Computed values

compound	symmetry	case	method	remark	¹⁴N isotropic hyperfine coupling constant [MHz]	axial part b of the ¹⁴N hyperfine interaction (A∥ = a_iso + 2b) [MHz]	N↑ − N↓ in the atom's Voronoi cell [electrons]
beta-silicon nitride	P6₃/m	phosphorus at the nitrogen position, charge -1, spin 1/2, on the N site with 3 Si at a mean 1.74 Å, about C1 symmetry, nucleus: N with 3 Si at 1.70 to 1.75 Å, 1.75 Å from the atom with the most spin	DD-PBE0 on HSE06 geometries	this charge is never the stable one	79.6	3.44	0.095